Computed values

CSiO4 (P-6m2) was studied in DFT (LDA) (remark: without LO-TO splitting), where its maximum zone-center phonon frequency (no LO-TO splitting) equals 1363 cm^-1. Within DFT-PBE, AlCu3 (No. 123) (-4.5% uniaxial deformation along [001], cell otherwise fixed) (remark: without LO-TO splitting) is found to have a maximum zone-center phonon frequency (no LO-TO splitting) of 313 cm^-1. Within PET-MAD-S 1.6 (machine-learned potential), ZnGaAl (P4mm) (remark: doubtful: it relaxed to a cell whose proportions differ from the given one's by over 8%; without LO-TO splitting) is found to have a maximum zone-center phonon frequency (no LO-TO splitting) of 305 cm^-1. KZnLaH6 (P3m1) (+3% shear strain between [0001] and [1-100]) was studied in DFT-PBEsol (remark: without LO-TO splitting), where its maximum zone-center phonon frequency (no LO-TO splitting) equals 1307 cm^-1. Within DFT-PBEsol, hexagonal WN (No. 187) (shear strain of +5.4% between the [11-20] and [0001] directions) (remark: without LO-TO splitting) is found to have a maximum zone-center phonon frequency (no LO-TO splitting) of 551 cm^-1. Within DFT-PBEsol, Ag3Sn (I4/mmm) (remark: without LO-TO splitting) is found to have a maximum zone-center phonon frequency (no LO-TO splitting) of 150 cm^-1. Within DFT (LDA), CdCl2-type NiCl2 (No. 166) (remark: without LO-TO splitting) is found to have a maximum zone-center phonon frequency (no LO-TO splitting) of 277 cm^-1. Zr2SrCaO6 (No. 38) was studied in MACE-MPA-0 (machine-learned potential) (remark: without LO-TO splitting), where its maximum zone-center phonon frequency (no LO-TO splitting) equals 776 cm^-1.